Task: estimate the DFT-r2SCAN result for Li3Y2PuS6 (C2/m).
Answer: electrons per atom (filled shells, Y 4d) 1.8, electrons per atom (filled shells, Pu 6d) 2.1, electrons per atom (filled shells, Pu 5f) 5.3, band centre from the valence band top (filled shells, Pu 5f) -0.61 eV, electrons per atom (filled shells, S 3p) 4.8 and band centre from the valence band top (filled shells, S 3p) -2.94 eV

Task: estimate the DFT-r2SCAN result for IrLaSi2 (R-3m).
Answer: electrons per atom (filled shells, La 5d) 2.3, band centre from the Fermi level (filled shells, La 5d) -2.45 eV, electrons per atom (filled shells, La 4f) 0.2, band centre from the Fermi level (filled shells, La 4f) -1.81 eV, electrons per atom (filled shells, Ir 5d) 8.1 and band centre from the Fermi level (filled shells, Ir 5d) -3.42 eV

Q: What does r2SCAN+U give for MoHf2CeO8 (Cmmm)?
A: The electrons per atom (filled shells, Mo 4d) is 3.6, the band centre from the valence band top (filled shells, Mo 4d) is -3.58 eV, the electrons per atom (filled shells, O 2p) is 4.9 and the band centre from the valence band top (filled shells, O 2p) is -3.44 eV.

Q: What does DFT-r2SCAN give for Al4RhCa (Pmma)?
A: The electrons per atom (filled shells, Rh 4d) is 8.6, the band centre from the Fermi level (filled shells, Rh 4d) is -3.26 eV, the electrons per atom (filled shells, Al 3p) is 2.3 and the band centre from the Fermi level (filled shells, Al 3p) is -3.12 eV.

Task: estimate the r2SCAN+rVV10 result for Ti2Te3 (P-1).
Answer: electrons per atom (filled shells, Ti 3d) 2.9, band centre from the Fermi level (filled shells, Ti 3d) -2.04 eV, electrons per atom (filled shells, Te 5s) 1.8, band centre from the Fermi level (filled shells, Te 5s) -11.56 eV, electrons per atom (filled shells, Te 5p) 4.5 and band centre from the Fermi level (filled shells, Te 5p) -3.22 eV

Q: What does DFT-r2SCAN give for AlMgBaGe2 (I-4m2)?
A: The electrons per atom (filled shells, Ge 4p) is 3.6 and the band centre from the Fermi level (filled shells, Ge 4p) is -2.35 eV.

Q: What does DFT-r2SCAN give for Pt3CrSr2As4 (P-4m2)?
A: The electrons per atom (filled shells, As 4p) is 3.8 and the band centre from the Fermi level (filled shells, As 4p) is -3.99 eV.

Q: What does DFT-r2SCAN give for CuAgGeSe3 (Cc)?
A: The electrons per atom (filled shells, Ag 4d) is 9.8, the band centre from the valence band top (filled shells, Ag 4d) is -3.80 eV, the electrons per atom (filled shells, Cu 3d) is 9.8, the band centre from the valence band top (filled shells, Cu 3d) is -2.02 eV, the electrons per atom (filled shells, Ge 4s) is 1.4 and the band centre from the valence band top (filled shells, Ge 4s) is -10.02 eV.

Q: What does r2SCAN+rVV10 give for AgCs2Br7 (I4/mmm)?
A: The electrons per atom (filled shells, Cs 5p) is 6.0, the band centre from the valence band top (filled shells, Cs 5p) is -7.67 eV, the electrons per atom (filled shells, Ag 4d) is 9.6, the band centre from the valence band top (filled shells, Ag 4d) is -4.04 eV, the electrons per atom (filled shells, Br 4p) is 5.3 and the band centre from the valence band top (filled shells, Br 4p) is -2.51 eV.

Q: What does DFT-r2SCAN give for ZnCaOS (Cmc2_1)?
A: The electrons per atom (filled shells, Zn 3d) is 9.9, the band centre from the valence band top (filled shells, Zn 3d) is -5.33 eV, the electrons per atom (filled shells, O 2p) is 5.4, the band centre from the valence band top (filled shells, O 2p) is -2.29 eV, the electrons per atom (filled shells, S 3p) is 5.4 and the band centre from the valence band top (filled shells, S 3p) is -1.83 eV.

Q: What does DFT-r2SCAN give for YCoRuGa2 (I-4m2)?
A: The electrons per atom (filled shells, Y 4d) is 1.8, the band centre from the Fermi level (filled shells, Y 4d) is -2.40 eV, the electrons per atom (filled shells, Co 3d) is 7.9, the band centre from the Fermi level (filled shells, Co 3d) is -1.23 eV, the electrons per atom (filled shells, Ru 4d) is 7.5 and the band centre from the Fermi level (filled shells, Ru 4d) is -2.01 eV.

Q: What does DFT-r2SCAN give for BiCeSr2O6 (P2_1/c)?
A: The electrons per atom (filled shells, Bi 6p) is 1.2, the band centre from the Fermi level (filled shells, Bi 6p) is -4.88 eV, the electrons per atom (filled shells, O 2p) is 5.0 and the band centre from the Fermi level (filled shells, O 2p) is -3.07 eV.

Q: What does r2SCAN+rVV10 give for C17H12BrClN2O (P-1)?
A: The electrons per atom (filled shells, C 2p) is 2.8, the band centre from the valence band top (filled shells, C 2p) is -5.08 eV, the electrons per atom (filled shells, H 1s) is 0.7, the band centre from the valence band top (filled shells, H 1s) is -6.05 eV, the electrons per atom (filled shells, O 2p) is 4.6 and the band centre from the valence band top (filled shells, O 2p) is -3.61 eV.

Task: estimate the r2SCAN+rVV10 result for PbK4Cl6 (R-3c).
Answer: electrons per atom (filled shells, K 3p) 6.0, band centre from the valence band top (filled shells, K 3p) -12.23 eV, electrons per atom (filled shells, Pb 6s) 1.9, band centre from the valence band top (filled shells, Pb 6s) -5.80 eV, electrons per atom (filled shells, Pb 6p) 1.4 and electrons per atom (filled shells, Cl 3p) 5.7

Task: estimate the r2SCAN+rVV10 result for SbSe (Imm2).
Answer: electrons per atom (filled shells, Sb 5s) 1.8, band centre from the Fermi level (filled shells, Sb 5s) -9.01 eV, electrons per atom (filled shells, Sb 5p) 2.8, electrons per atom (filled shells, Se 4p) 4.4 and band centre from the Fermi level (filled shells, Se 4p) -3.23 eV

Task: estimate the DFT-r2SCAN result for GaNi2La2 (P4/mbm).
Answer: electrons per atom (filled shells, Ga 4s) 1.3, band centre from the Fermi level (filled shells, Ga 4s) -6.08 eV, electrons per atom (filled shells, Ga 4p) 2.1 and band centre from the Fermi level (filled shells, Ga 4p) -1.86 eV